{"compound": "CdIn4P4Se", "space_group": "R3m", "system": "Mg on In's site, site 3a at 0 0 0.59, in the growth that favours it most", "method": "r2SCAN+rVV10 with HSE06 band edges", "midgap formation energy [eV]": 0.52}